Computed values

At the HSE06 level, Si on Y's site next to a vacancy of O in cubic Y2O3 (space group Ia-3) (charge +2, spin 1/2, on the Y site with 6 O at a mean 2.28 Å, about C1 symmetry, nucleus: O with 1 Si at 1.68 Å and 3 Y at 2.51 to 2.80 Å, 4.21 Å from the atom with the most spin) shows a l = 1 component of the spin population in the atom's PAW sphere of 0.007 electrons.
According to r2SCAN + one-dimensional multiphonon theory with HSE06 coupling, the Li–O complex (Li(Ga)–O(N)) in gallium nitride (total magnetization (μB): 2 for q = +1, 1 for q = 0) (remark: the carrier changes its orbital on the way; one charge would lose its carrier to a band; such values missed their lab check badly, and real capture can be far faster) has a hole capture cross section by direct multiphonon emission at 300 K for the defect in charge state 0 of 4.2e-18 cm².
According to r2SCAN, platinum at the coincidence-lattice interface of molybdenum (110) with the (0001) face of β-phase Si3N4 (areal solute density 1/1.05 nm⁻², commensurate 15:2 surface cells, θ = 19.5°, ε(Si3N4) = 3.6%, 1.5%) (remark: not checked against measurements; an idealized interface, with no sites tried inside the Si3N4; the fracture surfaces are metastable; the parted face has a broken bond, near which the guest sits; includes a transfer of charge that parted faces wouldn't have) has an E_seg^FS, solute from a bulk substitutional site in Mo to the Si3N4 fracture surface (negative = binding) of -0.80 eV.
At the LAK on r2SCAN geometries level, a Ga atom (bonded to 5 O at 1.89 to 2.11 Å) in amorphous Ga-Zn oxide (Ga:Zn = 1:5) (defect-free, quenched sample 6) (remark: such values missed their lab check; a learned potential made the glass; the sign means little, as η is near 1) shows a ⁷¹Ga QCC (C_Q) of -23.6 MHz.